Calculated properties

Task: estimate the r²SCAN result for ThMnSiN (space group P4/nmm).
Answer: enthalpy of formation -1.04 eV/atom

Q: What does r²SCAN give for Nb2V4InSn (space group P4/mmm)?
A: The enthalpy of formation is -0.14 eV/atom.

Q: What does r2SCAN+rVV10 give for Cu5Se3 (space group P42/mnm)?
A: The density ρ is 6.97 g cm⁻³, the ΔE vs. competing phases is 18 meV/atom, the cohesive energy is 3.75 eV/atom and the DOS at EF is 0.73 per eV per atom.

Q: What does r²SCAN give for RbSiNH4F14 (space group I-4)?
A: The enthalpy of formation is -1.88 eV/atom.

Task: estimate the r²SCAN result for W3Mo3Co4Be2C2 (space group F-43m).
Answer: enthalpy of formation -0.09 eV/atom

Q: What does r²SCAN give for GeSi2O6 (space group C2)?
A: The K0 is 42 GPa.

Task: estimate the r²SCAN result for the (11-22) surface of AlB2-type TaB2 (space group P6/mmm).
Answer: surface energy σ 1.71 J m⁻²

Q: What does r²SCAN give for W3Ni (space group Ibam)?
A: The enthalpy of formation is 0.02 eV/atom.